First-principles data

Q: What does r²SCAN+rVV10 give for polar orthorhombic (Pca21) HfO2 with Sc on 12.5% of the cation sites and compensating vacancies on 3.12% of the O sites (clamped to the polar phase's (001) plane at -2% biaxial strain, in its own lowest orientation, one quasi-random Hf28Sc4O62 cell)?
A: The effective coordination number of scandium is 6.0, the average bond distance of Sc to its bonded neighbors is 2.120 Å, the effective coordination number of hafnium is 6.6, the average bond distance of Hf to its bonded neighbors is 2.121 Å, the effective coordination number of oxygen is 3.4 and the average bond distance of O to its bonded neighbors is 2.120 Å.

Task: estimate the r²SCAN+rVV10 result for Pca2₁ ZrO2 with 12.5% Sc on cation sites, compensated by vacancies on 3.12% of O sites (clamped to the polar phase's (001) plane at -2% biaxial strain, in its own lowest orientation, one quasi-random Zr28Sc4O62 cell).
Answer: effective coordination number of scandium 6.2, average bond distance of Sc to its bonded neighbors 2.127 Å, effective coordination number of zirconium 6.6, average bond distance of Zr to its bonded neighbors 2.134 Å, effective coordination number of oxygen 3.4 and average bond distance of O to its bonded neighbors 2.134 Å